{"compound": "cubic Zr3SiO8", "space_group": "P-43m, no. 215", "method": "PBEsol", "remark": "doubtful", "hole mass (harmonic mean over directions) [m_e]": 2.805}
{"compound": "AsSbSTe2", "system": "free-standing 2D crystal, ε_biax = +3% in plane", "method": "PBE+D3(BJ)", "hole mass (harmonic mean over directions) [m_e]": 0.545, "energy relative to the unstrained cell [meV/atom]": 14.84, "mean in-plane stress, positive in tension [N/m]": 2.509}
{"compound": "Ge2ZrTiO6", "space_group": "P4mm", "method": "r2SCAN", "hole mass (harmonic mean over directions) [m_e]": 0.688}
{"compound": "Ge2Sb2STe4", "space_group": "R3m", "method": "r²SCAN+rVV10", "hole mass (harmonic mean over directions) [m_e]": 0.537}
{"compound": "CdSnF6", "space_group": "R-3", "method": "PBE", "remark": "doubtful", "hole mass (harmonic mean over directions) [m_e]": 3.422}
{"compound": "hexagonal Al2NP", "space_group": "P-6m2, no. 187", "method": "r²SCAN+rVV10", "hole mass (harmonic mean over directions) [m_e]": 1.320}
{"compound": "monoclinic ordered Ga1.5Al0.5O3", "space_group": "Cm, no. 8", "system": "uniaxially strained by +2% along [010], zero transverse strain", "method": "PBEsol", "remark": "doubtful", "hole mass (harmonic mean over directions) [m_e]": 3.711}
{"compound": "cubic BaSrTiSnO6", "space_group": "F-43m, no. 216", "method": "PBE", "remark": "doubtful", "hole mass (harmonic mean over directions) [m_e]": 1.158}
{"compound": "trigonal Sc5InN6", "space_group": "P-3m1, no. 164", "method": "WC", "remark": "doubtful: the gap is so narrow that the bands may be inverted", "hole mass (harmonic mean over directions) [m_e]": 0.378}
{"compound": "Ruddlesden-Popper Ba3Zr2S7", "space_group": "I4/mmm, no. 139", "method": "r2SCAN", "hole mass (harmonic mean over directions) [m_e]": 0.797}
{"compound": "monoclinic ordered In0.8Ga0.2P0.8As0.2", "space_group": "Cm, no. 8", "system": "-1% (001) biaxial strain", "method": "PBE", "hole mass (harmonic mean over directions) [m_e]": 0.113}
{"compound": "rhombohedral ordered In0.5Ga0.5S0.5Se0.5", "space_group": "R3m, no. 160", "method": "r²SCAN+rVV10", "hole mass (harmonic mean over directions) [m_e]": 0.323}
{"compound": "PbZrO3", "space_group": "P4mm", "method": "rev-vdW-DF2", "hole mass (harmonic mean over directions) [m_e]": 0.549}
{"compound": "trigonal ordered Cd0.5Mg0.5S0.5Se0.5", "space_group": "P3m1, no. 156", "system": "uniaxially strained by +1.5% along [1-100], zero transverse strain", "method": "LDA", "hole mass (harmonic mean over directions) [m_e]": 0.379, "energy relative to the unstrained cell [meV/atom]": 1.449, "uniaxial stress, positive in tension [GPa]": 1.246}
{"compound": "rhombohedral Zr3Si3N8", "space_group": "R3, no. 146", "method": "PBEsol", "hole mass (harmonic mean over directions) [m_e]": 1.460}
{"compound": "orthorhombic Ba3ZrTi2O9", "space_group": "Amm2, no. 38", "system": "-1% (001) biaxial strain", "method": "r2SCAN", "remark": "doubtful: the result may have an error that comes from the set-up or the analysis", "hole mass (harmonic mean over directions) [m_e]": 1.371}